First-principles data

Compound & Space group & System & Functional & Result \\
\hline
(010) double perovskite Bi2NiMnO6 surface & P21/c, No. 14 & outermost layer O, subsurface O & r²SCAN+U & outer atoms move out from slab middle (O) -0.08 Å \\
(111) CsCl-type CoSi surface & Pm-3m, No. 221 & outermost layer a half layer of Si, subsurface Co & DFT-r2SCAN & outer atoms move out from slab middle (Si) -0.13 Å \\
(100) Y5Pd4Si6 surface & Immm, No. 71 & outermost layer Y5Pd4Si6, subsurface Y5Pd4Si6 & DFT-r2SCAN & outer atoms move out from slab middle (Pd) -0.21 Å; outer atoms move out from slab middle (Si) 0.03 Å \\
SrGe2 & Pnma & (100) surface, ending in Sr over Ge & DFT-r2SCAN & outer atoms move out from slab middle (Sr) -0.35 Å \\